First-principles data

Task: estimate the HISS result for a regular Si atom (as a self-trapping site) near the interface of HfO2/SiO2 on Si0.75Ge0.25(001) strained to Si (0.9 Å into the amorphous SiO2 from interface 3, the second interface of SiO2 with HfO2, at a site bonded to 4 O) (remark: one site in one model; shallow levels aren't counted).
Answer: defect charge q stable over the whole Si0.75Ge0.25 bandgap 0.00 e

Task: estimate the r2SCAN result for a Si dangling bond (backed by three O) near the interface of nitrided SiO2 on Si0.75Ge0.25(110) strained to Si (at a depth of 6.1 Å in amorphous SiO2 from interface 1) (remark: one site in one model; shallow levels aren't counted).
Answer: defect charge q stable over the whole Si0.75Ge0.25 bandgap 0.00 e